formula	system	method	remark	result
m-phase HfO2(001) contacted on both sides by TaN(001)	Ta atom (bonded to 4 N at 2.12 to 2.25 Å and 1 O at 2.28 Å; in the electrode's outer plane) in a stack	PBEsol ΔSCF on r2SCAN geometries	atoms' shifts narrowly missed their lab check; one small model of the interface; the stack has a lower, rebuilt form	Ta 4f BE shift vs. TaF5(g) (solid from EF, gas from E_vac) -11.66 eV; relative Ta 4f binding energy (mean line inside the electrode set to zero) -0.16 eV; initial-state (IS) term of the Ta 4f core-level shift (CLS) with the mean line inside the electrode set to zero -0.24 eV; final-state relaxation contribution to the Ta 4f binding-energy shift with respect to the average line inside the electrode 0.08 eV
TaN(001)/a-Al2O3/TaN(001) stack with 4.8 extra O atoms per nm²	mean line of the regular Ta atoms inside the electrode in a stack	r2SCAN ΔSCF	one small model of the interface; the stack has a lower, rebuilt form	Ta 4f BE shift vs. TaF5(g) (solid from EF, gas from E_vac) -11.74 eV
amorphous Ta2O5 between TiN(001) electrodes with 5.2 more O per nm²	Ta atom (bonded to 6 O at 1.86 to 2.22 Å; 3.5 Å into the amorphous Ta2O5 from the electrode's outer plane) in a stack	r2SCAN ΔSCF	atoms' shifts narrowly missed their lab check; one small model of the interface; the oxide's binding energies are probably too high	Ta 4f BE shift vs. TaF5(g) (solid from EF, gas from E_vac) -10.38 eV
TaN(001)/a-SiO2/TaN(001) stack with 4.0 extra O atoms per nm²	Ta atom (bonded to 5 N at 2.15 to 2.29 Å and 2 Ta at 2.73 Å; in the electrode's outer plane) in a stack	r2SCAN ΔSCF	atoms' shifts narrowly missed their lab check; one small model of the interface	Ta 4f BE shift vs. TaF5(g) (solid from EF, gas from E_vac) -12.00 eV; relative Ta 4f binding energy (mean line inside the electrode set to zero) -0.19 eV